Relaxed structures from a DFT study of an ordered monolayer of the phosphonic acid C7H9O3P (R-PO(OH)2 → RPO3H* + ½ H2, R = benzyl) on bare Ta(110)

They can include metastable forms, forms that only their symmetry keeps from distorting, and reference structures, such as a clean host or a free molecule. Many lattices were held, and may come from another functional. Learned potentials proposed many of the starting structures, and made any amorphous part.

A slab (14 C, 16 H, 6 O, 2 P and 28 Ta atoms), relaxed in rev-vdW-DF2 with the first 14 atoms held:
66
Lattice="8.5572 8.0679 0 -3.8032 2.6893 0 0 0 36" pbc="T T F"
Ta -1.902 1.345 1
Ta 0.951 1.345 1
Ta 0 4.034 1
Ta 2.852 4.034 1
Ta 1.902 6.723 1
Ta 4.754 6.723 1
Ta 3.803 9.412 1
Ta 0 0 3.329
Ta -0.951 2.689 3.329
Ta 1.902 2.689 3.329
Ta 0.951 5.379 3.329
Ta 3.803 5.379 3.329
Ta 2.852 8.068 3.329
Ta 5.705 8.068 3.329
Ta -1.896 1.342 5.612
Ta 0.961 1.344 5.63
Ta 2.864 4.055 5.647
Ta 3.788 9.388 5.629
Ta 0.017 4.047 5.695
Ta 1.901 6.728 5.683
Ta 4.739 6.708 5.655
Ta 1.913 2.683 7.813
Ta 5.693 8.089 7.798
Ta 4.754 10.736 7.787
Ta -0.98 2.594 8.082
Ta 0.971 5.397 8.131
Ta 3.776 5.414 8.091
Ta 2.857 8.118 8.117
O -0.698 2.883 10.177
O 0.662 5.119 10.229
O 3.898 5.433 10.212
O 2.678 8.299 10.259
H 1.087 2.075 10.446
O 1.983 2.507 10.4
P -0.52 4.304 10.744
H 4.185 7.892 10.891
P 5.137 5.927 10.962
O 5.045 7.489 11.233
H -2.611 2.564 11.606
H 1.307 6.752 12.384
C -0.455 4.085 12.537
C -2.799 3.052 12.569
C 5.235 5.14 12.584
H 0.23 3.23 12.701
H 7.54 7.694 12.663
H 2.467 7.968 12.939
H 0.028 4.967 12.985
C -0.241 0.195 13.183
C -1.802 3.828 13.184
H 2.766 4.135 13.237
C 4.26 5.647 13.612
C 3.05 4.989 13.858
H 5.503 7.316 14.177
C -0.497 0.768 14.431
C 1.736 1.699 14.443
C 4.571 6.781 14.377
H -1.299 4.99 14.937
C 2.202 5.414 14.884
H 7.083 8.721 14.905
C 0.502 1.508 15.067
H 1.275 4.867 15.081
C 3.714 7.223 15.385
C 2.531 6.53 15.654
H 0.313 1.957 16.046
H 3.973 8.112 15.967
H 1.861 6.869 16.448

A slab (14 C, 16 H, 6 O, 2 P and 28 Ta atoms), relaxed in rev-vdW-DF2 with the first 14 atoms held:
66
Lattice="8.5572 8.0679 0 -3.8032 2.6893 0 0 0 36" pbc="T T F"
Ta -1.902 1.345 1
Ta 0.951 1.345 1
Ta 0 4.034 1
Ta 2.852 4.034 1
Ta 1.902 6.723 1
Ta 4.754 6.723 1
Ta 3.803 9.412 1
Ta 0 0 3.329
Ta -0.951 2.689 3.329
Ta 1.902 2.689 3.329
Ta 0.951 5.379 3.329
Ta 3.803 5.379 3.329
Ta 2.852 8.068 3.329
Ta 5.705 8.068 3.329
Ta -1.889 1.358 5.602
Ta 0.954 1.355 5.62
Ta 2.834 4.024 5.608
Ta 3.794 9.394 5.642
Ta -0.02 4.034 5.686
Ta 1.904 6.732 5.709
Ta 4.762 6.725 5.697
Ta -3.745 2.667 7.805
Ta 3.69 5.323 7.85
Ta 1.862 2.715 7.865
Ta 5.801 8.139 7.909
Ta 2.884 8.103 8.026
Ta -1.014 2.619 8.119
Ta 0.848 5.405 8.133
O 3.374 6.613 9.739
O 5.921 6.764 9.698
O 1.887 2.596 10.325
O -0.745 2.971 10.252
O 0.573 5.229 10.266
H 4.668 9.045 10.34
H 0.961 2.259 10.494
P 4.65 6.934 10.57
P -0.624 4.42 10.76
O 4.602 8.41 11.149
H 4.572 4.837 11.634
H -2.681 2.681 11.73
C 4.781 5.856 12.009
H 5.846 5.88 12.305
C -0.627 4.359 12.563
C -2.916 3.226 12.651
H 0.095 3.566 12.839
H 2.453 4.671 12.822
H 7.486 7.731 12.805
H -0.205 5.313 12.918
C -1.972 4.103 13.209
C 3.886 6.248 13.159
C -0.349 0.339 13.271
C 2.729 5.519 13.457
H 5.1 7.946 13.721
C 4.21 7.356 13.957
C 1.519 2.061 14.414
C -0.652 0.992 14.467
C 1.928 5.876 14.547
H 1.043 5.281 14.789
H 2.244 2.749 14.859
H 6.934 8.914 14.947
C 0.29 1.847 15.043
C 3.394 7.73 15.025
C 2.251 6.985 15.328
H 3.653 8.608 15.623
H 0.062 2.364 15.979
H 1.61 7.275 16.164
